First-principles data

compound, symmetry, case, functional, remark, result
ordered Cd0.5Zn0.5S, "Pmm2, No. 25", "neutral Cd vacancy (site 1 of 2), 24-atom simulation cell", PBEsol+D3(BJ), "doubtful: the moment doesn't fit the electron count, so bands are partly filled on this k-mesh", net μ_spin per cell 1.074 μB; largest atomic spin magnetic moment 0.218 μB
LaFe4Al8, "I4/mmm, No. 139", "neutral Al vacancy (10-fold site), 26-atom simulation cell", r²SCAN, doubtful, net μ_spin per cell 16.96 μB
FrMnBr3, "P63/mmc, No. 194", "neutral native Mn interstitial, 30-atom simulation cell", r²SCAN, not the ground state, net μ_spin per cell 33 μB; largest atomic spin magnetic moment 4.572 μB
Th3N4, R-3m, "neutral N interstitial, 28-atom cell", r²SCAN, -, net μ_spin per cell 1 μB; largest atomic spin magnetic moment 0.151 μB
ordered W0.5Mo0.5S1.5Se0.5, "P-3m1, No. 164", "As dopant on a Se site, substitution level 1/6", rVV10, doubtful, net μ_spin per cell 0.337 μB; largest atomic spin magnetic moment 0.057 μB
rhombohedral BiFeO3, R3c, "Be substituting for Bi, 1 in 8", r²SCAN, -, net μ_spin per cell 1 μB; largest atomic spin magnetic moment 3.732 μB
Pb2GeBr6, "P-31m, No. 162", "Sb dopant on a Pb site, substitution level 1/6", PBEsol+SOC, doubtful: the cell's symmetry or starting geometry may have kept it from a lower structure, net μ_spin per cell 0.328 μB; largest atomic spin magnetic moment 0.094 μB
AgVF6, "R-3, No. 148", "neutral F vacancy, 32-atom simulation cell", PBEsol, -, net μ_spin per cell 1 μB; largest atomic spin magnetic moment 0.517 μB
WTi2SiC4, "P3m1, No. 156", "Cr dopant on a W site, substitution level 1/4", MS-B86bl, -, net μ_spin per cell 2.024 μB; largest atomic spin magnetic moment 2.018 μB
ordered Ga0.5Al0.5P0.75Sb0.25, "P3m1, No. 156", "neutral Al antisite on the Sb site, 32-atom simulation cell", LDA, doubtful, net μ_spin per cell 0.000 μB
BaRhBiO6, "P312, No. 149", "neutral native Rh interstitial, 27-atom simulation cell", vdW-DF2, -, net μ_spin per cell 3 μB; largest atomic spin magnetic moment 0.536 μB
InFeB2O6, "R-3, No. 148", "Hg dopant on an In site, substitution level 1/7", r²SCAN, not the ground state, net μ_spin per cell 34 μB; largest atomic spin magnetic moment 4.135 μB